Computed values

- Mg/Ti co-substituted wurtzite GaN with cation-site fractions of 16.7% Mg and 16.7% Ti, (0001) film, equibiaxial strain -2%, one SQS realization (Ga32Mg8Ti8N48), single polarization domain: r2SCAN+rVV10 (remark: this method missed its lab check) effective thin-film piezoelectric coefficient d33,f (substrate-clamped, along the surface normal) 2.18 pm/V
- polar orthorhombic (Pca21) ZrO2 with Sr on 3.12% of the cation sites and compensating vacancies on 1.56% of the O sites, (111) film at +2% biaxial strain, one quasi-random Zr31SrO63 cell, single domain, axis 1 the long one and 3 along the polarization as counted from fluorite: r2SCAN meta-GGA (remark: not checked against measurements) effective thin-film piezoelectric coefficient d33,f (substrate-clamped, along the surface normal) -1.07 pm/V